Calculated properties

amorphous SiOCN containing 11 atomic percent hydrogen (modeled as Si40O40N18C10H14), one Ne atom
functional: transition-state theory on r2SCAN on r2SCAN+rVV10 geometries
remark: not checked against measurements; the glass is a bond-switching model; uncertain by an order of magnitude or more; a real film may be far more permeable; in some cells the top is approximate, as no saddle converged
decadic logarithm of the gas permeability coefficient in mol/(m s Pa), low-concentration limit, 25 °C, median of 5 model cells: -20.4
decadic logarithm of the gas permeability coefficient in mol/(m s Pa), low-concentration limit, 200 °C, median of 5 model cells: -17.9
decadic logarithm of the gas permeability coefficient in mol/(m s Pa), low-concentration limit, 400 °C, median of 5 model cells: -16.6

monoclinic HfO2 in P21/c, Sr on Hf's site, charge -2
functional: DFT (r2SCAN)
remark: such values missed their lab check
initial-state O 1s BE shift vs. pristine bulk (one atom, 3.6 Å from defect center): -0.41 eV
initial-state O 1s BE shift vs. pristine bulk (one atom, 4.6 Å from defect center): -0.68 eV

Ni3 Si1 in Pm-3m, bound F–vacancy pair, with the vacancy on the Si site,, F coordinated by 12 Ni, vacancy formation energy included, F referenced to F2 gas and removed Si to elemental Si
functional: DFT (r2SCAN)
remark: not checked against measurements
heat of solution without zero-point correction: 2.50 eV

BF3 on low-cristobalite SiO2(101) with OSiMe3 and OH densities of 2.4 and 2.4 per nm², respectively, not dissociated, surface concentration 0.61E14 cm-2
functional: RPBE-D3//r2SCAN+rVV10
remark: not checked against measurements; distant slab atoms move, so it may depend on the cell's size; one of several forms of this termination
electronic adsorption energy ΔE_ads, exothermic negative: -0.26 eV

hydrogenated amorphous silicon carbonitride (SiCN:H) with 39% H (modelled as Si36N22C28H54), reaction Si-N + HF → Si-F + H-N of one molecule with one Si-N bond, at one 1.77 Å bond picked for a low transition state, with the attacked Si bonded to 1 H and 3 N, and the leaving N to 1 H and 2 Si at angles of 114° and 126° to the bond
functional: transition-state theory on r2SCAN+rVV10
remark: not checked against measurements; the glass is a bond-switching model; the highest of 2 saddles; no tunnelling or back reaction
decadic logarithm of the kinetic prefactor in s⁻¹ with the zero-point vibrational term at 25 °C: 11.6
lg k at 400 °C (rate constant k in s⁻¹, reactant molecule already beside the bond): 9.0
log10 of the reaction rate per bond in s⁻¹ at 400 °C, in equilibrium with the gas at 1 bar: 7.4
decadic logarithm of the kinetic prefactor in s⁻¹ with the zero-point vibrational term at 400 °C: 12.1
lg k at 900 °C (rate constant k in s⁻¹, reactant molecule already beside the bond): 10.5
log10 of the reaction rate per bond in s⁻¹ at 900 °C, in equilibrium with the gas at 1 bar: 6.6

Si-I, N–N complex (N_i–N_i), charge 0, atom: Si with 4 Si at 2.31 to 2.36 Å, 3.3 Å from the defect
functional: r2SCAN ΔSCF
remark: such values missed their lab check; one k-point can split like atoms by about 0.3 eV; the frozen core may make Si's shifts 10 to 20% too large
Si 2p core-electron binding energy shift (ΔCEBE) relative to the pristine lattice: -0.22 eV
initial-state term of ΔE_B(Si 2p) (defective minus perfect crystal): -0.25 eV
final-state relaxation contribution to the Si 2p BE shift from the perfect-lattice value: 0.03 eV

clean Cu(111) surface, reaction [C4H9S]* + SiH3(NiPr2) → NiPr2* + [C4H9S]SiH3 (SiH3(NiPr2) = (diisopropylamino)silane) at a full inhibitor layer of butanethiol (bound by BuSH → C4H9S* + ½ H2; 6.1 per nm²), less one molecule per cell,, supercell area of 1.48 nm²
functional: r2SCAN+rVV10
remark: not checked against measurements; a surface atom is drawn up, over an unknown barrier; from a constrained structure, not a true saddle
transition-state energy relative to the separated reactants: 2.86 eV
activation energy E_a referenced to the adsorbed state: 3.40 eV

two-atom system of uncharged Cl and Mo in free space, lowest state found, classical two-body scattering using the repulsive portion of V(R), COM collision energy
functional: scalar-relativistic LDA
remark: not checked against measurements
diffusion cross-section Q⁽¹⁾ at E = 100 eV: 3.85 Å²
diffusion cross-section Q⁽¹⁾ at E = 300 eV: 2.38 Å²
diffusion cross-section Q⁽¹⁾ at E = 1000 eV: 1.21 Å²
diffusion cross-section Q⁽¹⁾ at E = 3000 eV: 0.585 Å²

CuAu-ordered GaAlAs2 in P-4m2, Cu interstitial, ordered alloy
functional: DFT (r2SCAN)
remark: the spin is unsure; a lower state may be missing
number of unpaired electrons (q = +1): 0.0
number of unpaired electrons (q = 0): 1
local magnetic moment on the Cu atom in charge state 0, within its PAW sphere: 0.10 μ_B

bare W(110), HfCl4 adsorbed on a full inhibitor layer of HCOOH (bound by HCOOH → CHO2* + ½ H2; 7.4 per nm²), 1.48 nm² cell
functional: transition-state theory on r2SCAN+rVV10
remark: not checked against measurements; with estimated vibrations
Arrhenius E_des for intact molecular desorption at 250 °C: 1.58 eV
log10(ν_des / s⁻¹) for desorption of the intact molecule at 250 °C: 18.3
log10[k_des,mol (s⁻¹)] at 150 °C: -0.5
log10[k_des,mol (s⁻¹)] at 250 °C: 3.1
log10[k_des,mol (s⁻¹)] at 350 °C: 5.5

MoO2(NH2)Br2* → MoO2(NH)Br2* + H* on the Mo/N-terminated β-Mo2N(001) surface
functional: rev-vdW-DF2
remark: this method puts whole depositions too far uphill
reaction energy with each species adsorbed separately: 0.46 eV

InGaZnO4 in P2/m, interstitial F next to interstitial H, Ga and Zn ordered in rows, charge 0, atom: F with 1 Ga at 1.93 Å, 2 Zn at 1.99 to 2.04 Å and 3 O at 2.24 to 2.32 Å, part of the defect
functional: r2SCAN ΔSCF
remark: such values missed their lab check, which had only other elements
F 1s XPS chemical shift vs. F on the O site (q = +1): -1.42 eV
initial-state component of the F 1s XPS chemical shift, referenced to fluorine substituting for oxygen in the +1 charge state: -1.80 eV
final-state contribution to the F 1s core-level shift relative to F on the O site in charge state +1: 0.38 eV

single Cu atom on unsupported pristine trigonal-prismatic (1H) monolayer WSe2 at 4% equibiaxial tensile strain
functional: RPBE on r2SCAN+rVV10 geometries
remark: the same calculation in r2SCAN+rVV10 missed its lab check
binding energy at the most stable site, relative to the free atom (positive = bound): 0.44 eV
ΔE_TS for atom permeation, referenced to the gas-phase atom: 0.79 eV

B4 ZnO, Mg interstitial, lowest-energy state along the hop path
functional: DFT (PBEsol)
remark: a rival form or path lies close; not checked against measurements
lowest of the three principal elastic dipole components, charge +2, Fermi level pinned to the VBM (positive = lattice dilation): 8.0 eV
elastic dipole tensor, middle principal component, q = +2, E_F at VBM, positive if the defect expands the lattice: 12.8 eV
P_1 in the +2 charge state for E_F = E_v (elastic dipole principal values ordered P_1 ≥ P_2 ≥ P_3, positive for dilatation of the crystal): 12.8 eV

the reaction Al(CH3)3* → Al(CH3)2* + CH3* on Al/Ir-terminated IrAl(110)
functional: harmonic transition-state theory on rev-vdW-DF2
remark: this method missed its lab check on barriers; the path may not begin at the reactant's pose; no saddle was found on the path
300 °C reverse rate constant per site at unit coverages, log10(k/s⁻¹): 11.0
log10 of the reactive sticking probability at 300 °C: 0.0

Cu on Pd's site in free-standing monolayer PdSe2 (pentagonal)
functional: hybrid DFT (HSE06)
remark: such sites, shapes and spins missed their lab check
total spin magnetisation (q = +1): 0.0 μ_B
shortest Cu–Se interatomic distance at charge +1: 2.38 angstrom
Bader charge of the Cu atom in charge state +1: 0.49 e
total spin magnetisation (q = 0): 1 μ_B
shortest Cu–Se interatomic distance at charge 0: 2.43 angstrom
Bader charge of the Cu atom in charge state 0: 0.54 e